{"formula": "Tl3BaInTe3", "sg": "Fmm2", "xc": "r2SCAN+rVV10", "density [g/cm³]": 7.40, "energy above competing phases [meV/atom]": 33, "cohesive energy [eV/atom]": 3.17}
{"formula": "Cs2InAsTe", "sg": "Ima2", "xc": "HSE06", "computed least direct gap [eV]": 1.94}
{"formula": "La₆Si₃Te₁₄", "sg": "No. 143", "xc": "r2SCAN+rVV10", "computed band gap [eV]": 1.01}
{"formula": "Sr₂As₂O₇", "sg": "No. 12", "xc": "r2SCAN+rVV10", "bulk modulus [GPa]": 75}